Simulation summary

Formula  Symmetry  Case  Method  Result
O<sub>5</sub>SnW  Pm  (010)-plane biaxial strain: +2.25%, cell clamped out of plane  PET-OMat-S (machine-learned potential)  energy relative to the unstrained cell 14.42 meV/atom; mean in-plane stress, positive in tension 6.681 GPa
tungstia (WO<sub>3</sub>)  Pm-3m  (110)-plane biaxial strain: -3%, cell clamped out of plane  LDA  energy relative to the unstrained cell 49.27 meV/atom; mean in-plane stress, positive in tension -21.16 GPa
3C-carborundum  F-43m  -3% [110] uniaxial strain  Vashishta (force field)  energy relative to the unstrained cell 10.17 meV/atom; uniaxial stress, positive in tension -10.53 GPa
bismuth oxyselenide (Bi<sub>2</sub>O<sub>2</sub>Se)  I4/mmm  +3% [001] uniaxial strain  MACE-MPA-0+D3(BJ) (machine-learned potential)  energy relative to the unstrained cell 5.597 meV/atom; uniaxial stress, positive in tension 3.162 GPa